Calculated properties

DFT-PBEsol run on CaLaCo4P4 (P4/mmm) finished: ΔEf = -1.02 eV atom⁻¹
MACE-MPA-0 (machine-learned potential) run on Cs2KRbHg2Te2 (P4222) finished: ΔEf = -0.77 eV atom⁻¹
r2SCAN+D3(BJ)+SOC run on Bi3InSb2Te9 (Cm) (remark: doubtful: it includes the strain energy of another functional's geometry) finished: ΔEf = -0.20 eV atom⁻¹
DFT (r2SCAN) run on Cs2Rb2Na8As3P (Fmm2) finished: ΔEf = -0.48 eV atom⁻¹
DFT-PBEsol run on TiMoN (I41md) finished: ΔEf = -0.98 eV atom⁻¹
DFT-PBEsol run on NbCoCuIn (F-43m) finished: ΔEf = -0.05 eV atom⁻¹
PET-OMAD-S+D3(BJ) (machine-learned potential) run on SnZnTe2 (P63mc), two-dimensional crystal, 1L finished: ΔEf = -0.01 eV atom⁻¹
DFT-PBEsol run on Ra2AuO3 (Immm) finished: ΔEf = -1.78 eV atom⁻¹
DFT (r2SCAN) run on In5AlP6 (R3) finished: ΔEf = -0.42 eV atom⁻¹
MS1 run on Rb2PdO2 (Cmc21) (remark: doubtful: it includes the strain energy of another functional's geometry) finished: ΔEf = -1.05 eV atom⁻¹
hybrid DFT (HSE06) run on InSbGeTe4 (R3m), two-dimensional crystal, 1L (remark: doubtful: it includes the strain energy of another functional's geometry) finished: ΔEf = -0.17 eV atom⁻¹
DFT-PBEsol run on Ta4PtNi (P4/mcc) finished: ΔEf = -0.32 eV atom⁻¹